DFT results

Within RPBE on rescaled r2SCAN geometries, a substrate-free layer, 1.17 nm thick, parallel to the (001) plane of tantalum monoarsenide (I4_1md, No. 109) (8 atomic layers, unlike faces with the top one Ta-terminated, with 8.4 O atoms/nm² adsorbed in an ordered layer on the top face, 300 K, current along the more conductive in-plane <100> axis) (remark: not checked against measurements) is found to have a ballistic Landauer conductance per unit width at μ − EF = -0.2 eV of 6.45 G₀/nm, a ballistic Landauer conductance per unit width at μ − EF = -0.1 eV of 5.48 G₀/nm, a ballistic Landauer conductance per unit width at μ − EF = +0.1 eV of 3.78 G₀/nm and a ballistic Landauer conductance per unit width at μ − EF = +0.2 eV of 3.58 G₀/nm.
The reaction O-B(NMe2)2* + H2O → O-B(NMe2)(OH)* + HNMe2 (co-reactant's ligand exchange; following O-H* + B(NMe2)3 → O-B(NMe2)2* + HNMe2; the grafted B is bonded to one O of the surface) on OH-terminated α-cristobalite SiO2(101) with 4.9 OH nm⁻² as single silanols (1.63 nm² cell) was studied in transition-state theory on rev-vdW-DF2//r2SCAN+rVV10 (remark: r2SCAN+rVV10 missed its lab check on barriers; a lower path may exist), where its base-10 logarithm of the forward reaction rate constant (s⁻¹) from the adsorbed complex at 300 °C equals 5.6 and its base-10 logarithm of the forward reaction rate constant (s⁻¹) from the adsorbed complex at 400 °C equals 6.5.
the reaction Co(iPr-dad)2* → Co(CH3CH(CH3)NCHCNCH(CH3)CH3)(iPr-dad)* + H* on Co/Si-terminated CoSi(100) precovered with 0.6 iPr-dad per nm² (1.56 nm² cell, iPr-dad: 1,4-diisopropyl-1,4-diazabutadiene) was studied in RPBE//rev-vdW-DF2 (remark: any barrier to entering the layer is left out), where its transition-state energy relative to the gas-phase reactant equals 1.56 eV.
A surface O atom (bonded to H and Hf, and to S of the adsorbate; accepting an H bond from O; 0.1 Å above the adsorbate-free surface's top heavy atom) beside intact adsorbed SF4 on hydroxylated monoclinic HfO2 (-111) facet with 2.3 terminal OH and 2.3 μ-OH groups per nm² (coverage 0.76 per nm²) was studied in PBEsol ΔSCF on r2SCAN+rVV10 geometries (remark: its lab check passed, but had no case like this; partly dissociated, with a bond stretched by over 18%; at best metastable, as a reacted form is lower), where its binding energy Eb of the oxygen 1s level with respect to the vacuum level of the surface without adsorbates (calibrated to one measured line) equals 537.23 eV and its XPS chemical shift of O 1s from the substrate component equals 1.88 eV.
Mg at the Σ5 (210)[001] symmetric tilt grain boundary in bcc W (one solute atom per 0.90 nm²) was studied in RPBE (remark: the same calculation in r2SCAN missed its lab check), where its energy change on moving the solute from a substitutional site in bulk W to the most stable segregation site equals -0.80 eV.
The point defect Ar_i in aluminium (Fm-3m, No. 225) (Ar takes a site of Al and pushes that atom out, under 1 bar of Ar, if no compound forms) was studied in RPBE on rescaled r2SCAN geometries (remark: not checked against measurements; the small cell strains the interstitial, raising its energy), where its log₁₀ solubility of Ar (Ar/host atomic ratio) at 100 °C equals -108.7, its log₁₀ solubility of Ar (Ar/host atomic ratio) at 400 °C equals -62.7 and its log₁₀ solubility of Ar (Ar/host atomic ratio) at 800 °C equals -41.3.
the dissociation of adsorbed AlH3(N(CH3)3) into adsorbed AlH3 and adsorbed N(CH3)3 on Mo(110) with 10.7 O nm⁻² preadsorbed (1.12 nm² cell) was studied in rev-vdW-DF2 (remark: this method missed its lab check on clean surfaces' barriers; the layer rearranges into a higher form than its reference, and a lower one may exist; an adsorbed state may be short-lived; it may split as it lands; the layer has a lower arrangement that the search missed; only an estimate, as no saddle converged; further bonds break past the saddle), where its activation energy from the adsorbed reactant equals 1.19 eV.
Within harmonic transition-state theory on RPBE//rev-vdW-DF2, the reaction Pt(CH3)2(cod)* → Pt(CH2)(CH3)(cod)* + H* on Pt(111) (cod: 1,5-cyclooctadiene) (remark: an adsorbate's ring lies on the surface, and has nearly left its metal; it probably has a faster way to split) is found to have a log10 of the reverse rate coefficient in s⁻¹ per surface site at 300 °C, for unit coverages of the reacting species of 6.8.
rock salt Al0.67Sc0.33N with As on 2.08% of the anion sites (stress-free, one quasi-random Al32Sc16N47As cell) was studied in LDA (remark: not checked against measurements), where its lattice parameter a equals 4.207 Å.
a cluster of 2 cobalt atoms on β-phase Si3N4(0001) carrying 6.0 Si-H bonds and 6.0 NH groups per nm² (lowest form found, including any reaction with the surface) was studied in PBEsol (remark: the same calculation in r2SCAN+rVV10 missed its lab check; it reacts with the surface, and a lower structure may well be missing), where its per-atom dissociation energy of the supported cluster into isolated adatoms equals 0.87 eV, its formation energy per atom with respect to bulk metal equals 2.31 eV and its cluster binding energy per atom with respect to atoms in vacuum (> 0 if bound) equals 3.51 eV.
rutile TiO2 with 2 La for Ti and 2 interstitial Li in 8 formula units (lowest arrangement found, stress-free, space group P1, the ideal rutile cell's axes a ≤ b) was studied in r2SCAN+rVV10 (remark: not checked against measurements; the rutile cell is partly reconstructed; another form of the cell is lower in this method; undoped rutile TiO2 comes out much too soft; includes local shifts around the defects), where its mean Ti polar displacement ⟨ua⟩ equals 0.031 Å, its polar displacement parallel to b averaged over titanium sites equals 0.029 Å, its mean Ti polar displacement ⟨uc⟩ equals 0.237 Å and its polarization estimated from nominal ionic charges equals 26.2 μC/cm².
Within rev-vdW-DF2, the band of the twist of SiH2 bonded to two Si (mixed with the wag of SiH2 bonded to two Si; one mode per cell) at the reacting site after the step Si2H6(g) → Si2H5* + H* (at the two atoms of one dimer (bare Si and bare Si)) on clean Si(001)-2×1 (2.4 nm² cell) (remark: not checked against measurements; the product may have lower forms) is found to have an infrared intensity per cell for polarization perpendicular to the surface of 0.1 km/mol.